Calculated properties

Compound, Space group, Method, Remark, Mixing energy relative to HfC and NbC in the Fm-3m structure [meV per atom]
HfNb3C4, Pm-3m, DFT-PBE, doubtful, -6.722